Simulation summary

1. Mo(OH)N* decomposition to MoON* + H* over Mo/N-terminated β-Mo<sub>2</sub>N(001): harmonic transition-state theory on RPBE//rev-vdW-DF2 lg(k<sub>fwd</sub>/s⁻¹) at 200 °C -0.3, lg(k<sub>fwd</sub>/s⁻¹) at 300 °C 2.0, lg(k<sub>fwd</sub>/s⁻¹) at 400 °C 3.7, base-10 logarithm of the per-site reverse rate constant in s⁻¹ at 300 °C and unit coverages 0.8
2. gas-phase electron-impact dissociative ionization MoO<sub>2</sub>(OH) + e⁻ → OH⁺ + MoO<sub>2</sub> + 2e⁻: r²SCAN-D4//ωB97X-D3(BJ) (remark: not checked against measurements) reaction threshold energy from thermochemistry at 0 K 17.85 eV